Simulation summary

[r²SCAN with HSE06 band edges] defect chalcopyrite ZnAl2Se4, substitutional Mg impurity at the Al site (Mg_{Al}), Wyckoff 2b, (x, y, z) = (0, 0, 0.5) (remark: further charges may be stable): no. of unpaired electrons for defect charge 0 = 1, no. of unpaired electrons for defect charge -1 = 0.00